formula & system & theory & remark & result \\
\hline
formation of SiH$_2$Cl* and H* from SiH$_3$Cl* on the Ni/Si-terminated NiSi(111) slab with Cl preadsorbed at an areal density of 6.9 nm⁻² & 1.16 nm² of surface per periodic cell & r²SCAN+rVV10//rev-vdW-DF2 & the same calculation in rev-vdW-DF2 missed its lab check on clean surfaces' barriers; the layer rearranges into a higher form than its reference, and a lower one may exist & reverse barrier referenced to the products adsorbed separately 0.81 eV \\
Si$_2$H$_6$(ad) → 2 SiH$_3$(ad) on Mo(321) ((CH$_3$)$_3$CN precoverage: 3.0 nm⁻²) & 1.67 nm² of surface per periodic cell & optB88-vdW//rev-vdW-DF2 & the same calculation in rev-vdW-DF2 missed its lab check on clean surfaces' barriers; the layer has a lower arrangement that the search missed; the layer rearranges into a higher form than its reference, and a lower one may exist; the search may have missed a lower arrangement of the layer; the path may rise further; only an estimate, as no saddle converged; further bonds break past the saddle & reverse barrier referenced to the products adsorbed separately 3.33 eV; transition-state energy relative to the gas-phase reactant -1.59 eV \\
decomposition of SiH$_2$I$_2$* to SiHI$_2$* + H* on Co/Si-terminated CoSi(100) preloaded with 1.9 (EtCp)/nm² & 1.56 nm² of surface per periodic cell & r²SCAN+rVV10//rev-vdW-DF2 & the same calculation in rev-vdW-DF2 missed its lab check on clean surfaces' barriers; the slab's lower magnetic state isn't used & reverse barrier referenced to the products adsorbed separately 0.19 eV; transition-state energy relative to the gas-phase reactant -2.31 eV \\
reaction CH$_3$OH* + F* → CH$_3$O* + HF* on Ru(0001) precovered with 11.8 F per nm² & 1.02 nm² of surface per periodic cell & optB88-vdW//rev-vdW-DF2 & the same calculation in rev-vdW-DF2 missed its lab check on clean surfaces' barriers; an adsorbed state may be short-lived; only an estimate, as no saddle converged & reverse barrier referenced to the products adsorbed separately 1.18 eV \\
reaction Si$_3$H$_8$* → SiH$_3$SiH$_2$* + SiH$_3$* on Si-terminated tetragonal WSi$_2$(112) precovered with 14.5 Si per nm² & 1.24 nm² of surface per periodic cell & r²SCAN+rVV10//rev-vdW-DF2 & the same calculation in rev-vdW-DF2 missed its lab check on clean surfaces' barriers; an adsorbed state may be short-lived; the surface itself rearranges; the layer rearranges into a lower form than its reference; the search may have missed a lower arrangement of the layer & reverse barrier referenced to the products adsorbed separately 2.57 eV \\
N$_2$H$_4$* → NH$_2$NH* + H* on Ir(211) already carrying 12.8 × 10¹⁴ F adatoms/cm² & 1.09 nm² of surface per periodic cell & r²SCAN+rVV10//rev-vdW-DF2 & the same calculation in rev-vdW-DF2 missed its lab check on clean surfaces' barriers & reverse barrier referenced to the products adsorbed separately 0.68 eV; change in apparent activation energy relative to the clean surface, both measured from the gas phase -0.22 eV \\
reaction Si2H6* → 2 SiH3* on Si-terminated PtSi(011) (axes b < a < c) precovered with 5.1 F per nm² & 1.58 nm² of surface per periodic cell & r²SCAN+rVV10//rev-vdW-DF2 & the same calculation in rev-vdW-DF2 missed its lab check on clean surfaces' barriers; only an estimate, as no saddle converged & reverse barrier referenced to the products adsorbed separately 2.65 eV; transition-state energy relative to the gas-phase reactant 1.61 eV; change in apparent activation energy relative to the clean surface, both measured from the gas phase 1.50 eV \\
Si$_3$H$_8$(ads) → SiH$_3$SiH$_2$(ads) + SiH$_3$(ads) on Si-terminated MoSi$_2$(112) (tetragonal phase) precovered with 5.6×10¹⁴ I atoms/cm² & 1.24 nm² of surface per periodic cell & rev-vdW-DF2 & this method missed its lab check on clean surfaces' barriers; the surface itself rearranges; the layer rearranges into a higher form than its reference, and a lower one may exist; the barrier may be far too high, as the path may not begin at the reactant's lowest pose; the search may have missed a lower arrangement of the layer; only an estimate, as no saddle converged & reverse barrier referenced to the products adsorbed separately 2.46 eV \\